{"compound": "gaseous SnMe2(iPr)", "system": "name: isopropyldimethyltin", "method": "G0W0@ωB97X-D3(BJ)//ωB97X-D3(BJ)", "remark": "not checked against measurements", "binding energy of occupied level 7 (counted from the highest, with levels of like energy grouped) [eV]": 12.1, "binding energy of occupied level 8 (counted from the highest, with levels of like energy grouped) [eV]": 13.6, "binding energy of occupied level 9 (counted from the highest, with levels of like energy grouped) [eV]": 13.9, "binding energy of occupied level 10 (counted from the highest, with levels of like energy grouped) [eV]": 14.1, "binding energy of occupied level 11 (counted from the highest, with levels of like energy grouped) [eV]": 14.1, "binding energy of occupied level 12 (counted from the highest, with levels of like energy grouped) [eV]": 15.2}